Calculated properties

We ran PET-OMat-S (machine-learned potential) on Y₃TlZnAs₂P₂ in Cmm2 and found that its arithmetic mean of the Voigt and Reuss shear moduli is 6.79 GPa, its E_VRH is 19.21 GPa, its maximum phonon frequency at Γ (simulation cell) is 290.6 1/cm and its Y₃TlZnP₄–Y₃TlZnAs₄ mixing energy (P4̄3m endmembers as reference) is -1.341 meV/atom.
When Ge3CSi6 in Cm is calculated with SevenNet-0 (machine-learned potential), the arithmetic mean of the Voigt and Reuss shear moduli is 35.73 GPa, the E_VRH is 92.84 GPa and the maximum phonon frequency at Γ (simulation cell) is 616.9 1/cm.
We ran PBE+U on cubic SrHfO3 in Pm-3m and found that its arithmetic mean of the Voigt and Reuss shear moduli is 101.0 GPa, its E_VRH is 251.4 GPa, its C11 is 345.4 GPa, its C12 is 73.06 GPa, its C44 is 82.57 GPa and its ν_VRH is 0.244. In experiments on SrHfO3 (orthorhombic perovskite, Pnma), the shear modulus is 87.9 GPa (ceramic, 298 K, 91% dense, ultrasonic pulse-echo). In experiments on SrHfO3 (perovskite, Pnma), the Young's modulus is 194 GPa.
When NbWSi₄ in C2/m is calculated with PET-OMat-S (machine-learned potential), the arithmetic mean of the Voigt and Reuss shear moduli is 146.4 GPa, the E_VRH is 349.5 GPa and the ν_VRH is 0.193.
When RhCo in P6̄m2 is calculated with PET-OMat-S (machine-learned potential), the arithmetic mean of the Voigt and Reuss shear moduli is 107.6 GPa, the E_VRH is 257.5 GPa, the C11 is 300.8 GPa, the C12 is 64.35 GPa, the C13 is 57.19 GPa and the C33 is 312.9 GPa.
When SrCaTi₂O₆ in Fm3̄m is calculated with rigid-ion Morse (force field), the arithmetic mean of the Voigt and Reuss shear moduli is 100.5 GPa and the E_VRH is 252.7 GPa.
We ran PBEsol on LiScNCl in R3m and found that its arithmetic mean of the Voigt and Reuss shear moduli is 40.00 GPa, its E_VRH is 101.3 GPa, its C11 is 191.9 GPa, its C12 is 60.91 GPa, its C13 is 23.45 GPa and its C33 is 97.96 GPa.
When Al3InP4 in P-43m is calculated with CHGNet 0.3.0 (machine-learned potential), the arithmetic mean of the Voigt and Reuss shear moduli is 13.82 GPa, the E_VRH is 38.84 GPa, the InP–AlP mixing energy (F4̄3m endmembers as reference) is -25.51 meV/atom, the ν_VRH is 0.405, the empirical-model Hv is 2.087 GPa and the polycrystalline longitudinal sound velocity is 5.346 km/s.
We ran PET-OMAD-S (machine-learned potential) on Mg₃PSb in Cmme and found that its arithmetic mean of the Voigt and Reuss shear moduli is 20.24 GPa, its E_VRH is 53.00 GPa and its maximum phonon frequency at Γ (simulation cell) is 362.0 1/cm.
When Li4Ge2Se5S in P1 is calculated with PET-MAD-S 1.6 (machine-learned potential), the arithmetic mean of the Voigt and Reuss shear moduli is 14.06 GPa, the E_VRH is 36.60 GPa, the maximum phonon frequency at Γ (simulation cell) is 391.1 1/cm and the Li₂GeS₃–Li₂GeSe₃ mixing energy (Cc endmembers as reference) is 10.79 meV/atom.
We ran PBE+D3(BJ) on Nb₂W₂S₅Se₃ in P3m1 and found that its arithmetic mean of the Voigt and Reuss shear moduli is 33.82 GPa, its E_VRH is 85.10 GPa, its C11 is 195.8 GPa, its C12 is 53.73 GPa, its C13 is 9.17 GPa and its C33 is 71.88 GPa.
We ran EAM (force field) on MoAu₅ in P3̄m1 and found that its arithmetic mean of the Voigt and Reuss shear moduli is 25.37 GPa, its E_VRH is 72.16 GPa, its maximum phonon frequency at Γ (simulation cell) is 158.4 1/cm, its ν_VRH is 0.422, its polycrystalline longitudinal sound velocity is 3.304 km/s and its polycrystalline transverse sound velocity is 1.211 km/s.
We ran SevenNet-0 (machine-learned potential) on CaAlBSnO₆ in R3 (remark: doubtful: the cell is unstable against strain in DFT) and found that its arithmetic mean of the Voigt and Reuss shear moduli is 21.54 GPa, its E_VRH is 60.10 GPa, its ν_VRH is 0.395, its polycrystalline longitudinal sound velocity is 5.607 km/s, its polycrystalline transverse sound velocity is 2.335 km/s and its Debye temperature (elastic) is 340.7 K.
When TiTaSi₂ in Immm is calculated with MACE-MPA-0 (machine-learned potential), the arithmetic mean of the Voigt and Reuss shear moduli is 65.34 GPa, the E_VRH is 173.1 GPa, the ν_VRH is 0.325, the polycrystalline longitudinal sound velocity is 5.668 km/s, the polycrystalline transverse sound velocity is 2.888 km/s and the Debye temperature (elastic) is 389.8 K.
When Sc₆AlInN₈ in Pm is calculated with PET-OMat-S+D3(BJ) (machine-learned potential), the arithmetic mean of the Voigt and Reuss shear moduli is 139.9 GPa, the E_VRH is 342.1 GPa, the maximum phonon frequency at Γ (simulation cell) is 683.8 1/cm, the Sc₃InN₄–Sc₃AlN₄ mixing energy (P21/m endmembers as reference) is 15.82 meV/atom, the ν_VRH is 0.223 and the polycrystalline longitudinal sound velocity is 8.933 km/s.
We ran SevenNet-l3i5+D3(BJ) (machine-learned potential) on Hg₃Sb₂S₂Cl₈ in C2/m and found that its arithmetic mean of the Voigt and Reuss shear moduli is 9.39 GPa, its E_VRH is 25.11 GPa, its maximum phonon frequency at Γ (simulation cell) is 332.9 1/cm, its ν_VRH is 0.337, its polycrystalline longitudinal sound velocity is 2.767 km/s and its polycrystalline transverse sound velocity is 1.371 km/s.
We ran MACE-MPA-0 (machine-learned potential) on YGaO3 in R32 and found that its arithmetic mean of the Voigt and Reuss shear moduli is 58.67 GPa, its E_VRH is 156.6 GPa, its C11 is 257.8 GPa, its C12 is 128.4 GPa, its C13 is 112.2 GPa and its C33 is 211.8 GPa.
We ran MACE-MPA-0 (machine-learned potential) on Ta2Si3C5 in I-4m2 and found that its arithmetic mean of the Voigt and Reuss shear moduli is 44.60 GPa, its E_VRH is 122.6 GPa, its C11 is 295.4 GPa, its C12 is 65.16 GPa, its C13 is 122.6 GPa and its C33 is 258.9 GPa.
When CsRbSnCl₆ in F4̄3m is calculated with PBEsol, the arithmetic mean of the Voigt and Reuss shear moduli is 6.48 GPa, the E_VRH is 16.41 GPa, the maximum phonon frequency at Γ (simulation cell) is 296.4 1/cm, the Rb₂SnCl₆–Cs₂SnCl₆ mixing energy (Fm3̄m endmembers as reference) is 1.459 meV/atom, the ν_VRH is 0.268 and the polycrystalline longitudinal sound velocity is 2.447 km/s.
When Sc₂ZnGeO₆ in R3 is calculated with PBE, the arithmetic mean of the Voigt and Reuss shear moduli is 65.89 GPa, the E_VRH is 164.5 GPa, the C11 is 282.9 GPa and the C12 is 124.2 GPa.
When Sn₂PbSi₂Ge₅ in C2 is calculated with MACE-MPA-0 (machine-learned potential), the arithmetic mean of the Voigt and Reuss shear moduli is 21.42 GPa, the E_VRH is 56.03 GPa, the maximum phonon frequency at Γ (simulation cell) is 274.2 1/cm and the Sn₂Si₃Ge₅–Sn₂Pb₃Ge₅ mixing energy (C2 endmembers as reference) is 12.15 meV/atom.
When Sn₈Sb₄BrCl₃ in R3̄m is calculated with MACE-MPA-0 (machine-learned potential), the arithmetic mean of the Voigt and Reuss shear moduli is 8.84 GPa, the E_VRH is 24.24 GPa, the C11 is 48.04 GPa, the C12 is 27.46 GPa, the C13 is 24.92 GPa and the C33 is 36.38 GPa.
When WMoIrCo₂Cu₃ in Pm is calculated with PET-OMat-S (machine-learned potential), the arithmetic mean of the Voigt and Reuss shear moduli is 66.28 GPa, the E_VRH is 179.8 GPa, the maximum phonon frequency at Γ (simulation cell) is 240.3 1/cm, the WMoIrCo₅–WMoIrCu₅ mixing energy (Amm2 endmembers as reference) is 42.21 meV/atom, the ν_VRH is 0.356 and the polycrystalline longitudinal sound velocity is 4.858 km/s.
We ran PET-OMat-S (machine-learned potential) on Hf2ZrTi4N7 in I4mm and found that its arithmetic mean of the Voigt and Reuss shear moduli is 142.1 GPa, its E_VRH is 357.6 GPa, its C11 is 453.6 GPa, its C12 is 194.9 GPa, its C13 is 116.6 GPa and its C33 is 461.9 GPa.
When HfW₂CrN₂ in P4mm is calculated with PET-OMat-S (machine-learned potential), the arithmetic mean of the Voigt and Reuss shear moduli is 145.1 GPa, the E_VRH is 372.8 GPa, the C11 is 456.9 GPa, the C12 is 273.1 GPa, the C13 is 169.9 GPa and the C33 is 466.1 GPa.
We ran GFN1-xTB (tight binding) on InGa₅P₃As₃ in P31m and found that its arithmetic mean of the Voigt and Reuss shear moduli is 32.79 GPa, its E_VRH is 84.31 GPa, its maximum phonon frequency at Γ (simulation cell) is 324.4 1/cm, its In₂PAs–Ga₂PAs mixing energy (P3m1 endmembers as reference) is -93.89 meV/atom, its ν_VRH is 0.285 and its empirical-model Hv is 4.952 GPa.
When ordered Ta₀.₇₅Nb₀.₂₅C in Pm3̄m is calculated with PET-OMAD-S (machine-learned potential), the arithmetic mean of the Voigt and Reuss shear moduli is 148.9 GPa, the E_VRH is 383.1 GPa, the maximum phonon frequency at Γ (simulation cell) is 624.5 1/cm and the TaC–NbC mixing energy (Fm3̄m endmembers as reference) is -2.994 meV/atom.
We ran SevenNet-l3i5 (machine-learned potential) on Mg₂CdZn₃O₆ in Cm and found that its arithmetic mean of the Voigt and Reuss shear moduli is 35.69 GPa, its E_VRH is 97.09 GPa and its ν_VRH is 0.360.
We ran PET-OMat-S+D3(BJ) (machine-learned potential) on ordered ZnS₀.₄Te₀.₆ in R3m and found that its arithmetic mean of the Voigt and Reuss shear moduli is 24.15 GPa, its E_VRH is 63.16 GPa, its C11 is 93.13 GPa, its C12 is 37.21 GPa, its C13 is 31.66 GPa and its C33 is 105.9 GPa.
We ran SevenNet-l3i5 (machine-learned potential) on Ti₂NF₂Br in Pmmm and found that its arithmetic mean of the Voigt and Reuss shear moduli is 33.17 GPa, its E_VRH is 89.44 GPa and its ν_VRH is 0.348.
When Li₂BiSbO₆ in R3 is calculated with vdW-DF-cx, the arithmetic mean of the Voigt and Reuss shear moduli is 34.15 GPa, the E_VRH is 88.53 GPa, the maximum phonon frequency at Γ (simulation cell) is 572.5 1/cm, the LiBiO₃–LiSbO₃ mixing energy (R3̄ endmembers as reference) is 2.173 meV/atom, the ν_VRH is 0.296 and the polycrystalline longitudinal sound velocity is 4.444 km/s.
When Pt₄Pd in C2/m is calculated with EAM (force field), the arithmetic mean of the Voigt and Reuss shear moduli is 64.03 GPa and the E_VRH is 178.6 GPa.